Calculated properties

| compound | symmetry | case | theory | remark | result |
|---|---|---|---|---|---|
| Co2Fe7 | P-3m1 | (0001) surface, 21.8 Å slab | vdW-DF2 | - | work function 3.63 eV |
| AgPd2V | P4/mmm | - | rVV10 | doubtful: it includes the strain energy of another functional's geometry | ΔE_f -0.13 eV/atom |
| SnTiZr | P-62m | (10-10) surface, 19.3 Å slab | PBEsol | - | γ_surf 2.08 J m-2 |
| Nb2Ta6Ti | P-3m1 | - | mBEEF | - | near-Fermi-level density of states (DOS, window half-width ≈ 0.2 eV) 1.397 states/eV per atom |
| CuPdSr2As2 | P-6m2 | - | WC | doubtful | near-Fermi-level density of states (DOS, window half-width ≈ 0.4 eV) 0.271 states/eV per atom |
| Pt2TaSSe5 | P3m1 | neutral point defect V_Pt (next to 3 S and 3 Se), 36-atom host supercell | rev-vdW-DF2 | - | near-Fermi-level density of states (DOS, window half-width ≈ 0.4 eV) 0.466 states/eV per atom |
| Rh4YSi2 | P4_2/mnm | point defect Al_Si, sublattice concentration 1/8 | r2SCAN | - | near-Fermi-level density of states (DOS, window half-width ≈ 0.4 eV) 0.620 states/eV per atom |
| Cu6NiCo | R3m | (11-20) surface, 6.2 Å slab | PBEsol | - | near-Fermi-level density of states (DOS, window half-width ≈ 0.2 eV) 0.609 states/eV per atom; largest on-site spin moment 1.887 μ_B |
| Sn3TiS4Se4 | Pm | point defect Sb_Sn (site 3 of 3), sublattice concentration 1/6 | HSE06+D3(BJ) | - | calculated gap between the highest occupied and lowest unoccupied levels 0.000 eV |
| GaInBaO4 | Imma | - | MACE-MPA-0 (machine-learned potential) | doubtful: the cell and its end members may not have kept one structure | excess enthalpy over a mechanical mixture of Fd-3m BaIn2O4 and Fd-3m BaGa2O4 5.149 meV/atom |
| ZnCs2Po2 | C2/c | point defect Ba_Cs, sublattice concentration 1/12 | HSE06 | doubtful | total spin moment m_s of the cell 0.500 μ_B; largest on-site spin moment 0.113 μ_B |
| Bi2NiO6 | P4_2/mnm | (001) surface, 9.8 Å slab | r2SCAN | doubtful | work function 5.40 eV |
| MoW2 | I4/mmm | (100) surface, 11.0 Å slab | r2SCAN | - | work function 4.00 eV |
| chromium gallium carbide MAX phase | - | point defect Mo_Ga, sublattice concentration 1/8 | r2SCAN | doubtful | spin polarization near E_F 40.00 %; largest on-site spin moment 2.320 μ_B |
| Ag4CaBa3Se2Te2F4 | I4mm | - | PBEsol | - | excess enthalpy over a mechanical mixture of P4mm Ba2Ag2SeTeF2 and P4mm Ca2Ag2SeTeF2 14.08 meV/atom |
| BaNi3Ga2 | P-1 | Sr substituting for Ba, 1 in 4 | PBEsol | - | near-Fermi-level density of states (DOS, window half-width ≈ 0.4 eV) 0.669 states/eV per atom |
| CdSr2As2 | Cmc2_1 | point defect Sn_As (6-fold site), sublattice concentration 1/12 | mTASK | - | total spin moment m_s of the cell 1 μ_B; largest on-site spin moment 0.355 μ_B |
| ScSrAs | I4/mmm | (100) surface, 6.6 Å slab | MACE-MPA-0 (machine-learned potential) | - | γ_surf 0.73 J m-2 |
| Sn2AuCo | P-3m1 | point defect Cu_Au, 11.1% Cu-doped | r2SCAN | - | near-Fermi-level density of states (DOS, window half-width ≈ 0.4 eV) 0.561 states/eV per atom |
| Nb2Ba4O9 | P6_3/m | point defect Sn_Nb, sublattice concentration 1/4 | PBEsol | - | ΔE_sub 6.48 eV |
| CoNa3O2 | P4_2/mnm | (100) surface, 13.9 Å slab | HISS | - | largest on-site spin moment 1.866 μ_B |
| PtSrBaGe | R3m | (11-20) surface, 11.0 Å slab | r2SCAN+SOC | doubtful: it includes the strain energy of another functional's geometry | γ_surf 0.61 J m-2 |
| Cu2BaP4 | Fddd | - | r2SCAN | - | unit cell dimension a 5.437 Å; unit-cell parameter b 10.21 Å; c-axis lattice parameter 18.94 Å; theoretical density 4.909 g/cc; mean NN distance 2.366 Å; shortest interatomic distance 2.183 Å |
| NiCuO2 | I4_122 | - | r2SCAN-L | doubtful: it includes the strain energy of another functional's geometry | excess enthalpy over a mechanical mixture of P42/mmc CuO and P42/mmc NiO 5.907 meV/atom |